DFT results

The (112) surface of CaCdW2O8 (I-4) was studied in r²SCAN, where its surface energy equals 0.6 J/m². 3R-molybdenum(IV) selenide (No. 160) was studied in r2SCAN+rVV10, where its net moment equals 0.0 μB per atom. Within the study of adsorption in HSE06 (starting from r2SCAN's structures), AlZr4S8(0001) (No. 166) is found to have an adsorption energy of H by HSE06 of -0.76 eV. Within r²SCAN, SrRuO4 (No. 141) is found to have a largest atomic moment of 0.78 μB, a magnetisation of 0.00 T and a lead of parallel spins over the best other order of -19 meV per magnetic atom. LiPb3SiSe4Br3 (No. 147) was studied in HSE, where its theoretical band gap equals 2.9 eV. Within r2SCAN+rVV10, Nb10S18F3 (P3m1) (remark: the magnetic order is undecided) is found to have a net moment of 0.0 μB per atom. Within HSE, Li3VS4 (No. 121) is found to have a theoretical least direct gap of 2.80 eV. The (111) surface of Zr4Ni5Sn4 (P-43m) was studied in r²SCAN, where its surface energy equals 1.8 J/m².